Calculated properties

Crystal, System, Functional, Remark, BE(Si 2p3/2) relative to E_vac of the surface prior to adsorption (single-line experimental calibration) [eV], Si 2p3/2 core-level shift with respect to the substrate line [eV]
clean (100) surface of silicon with p(2×2) ordering of buckled dimers, "surface Si atom (bonded to 3 Si, and to Si of the adsorbate; 0.4 Å below the adsorbate-free surface's top heavy atom; one of 2 alike) beside intact adsorbed SiCl2, adsorbed at an areal density of 0.85/nm²", PBEsol ΔSCF on r2SCAN+rVV10 geometries, "its lab check passed, but had no case like this; at best metastable, as a reacted form is lower", 104.15, -0.19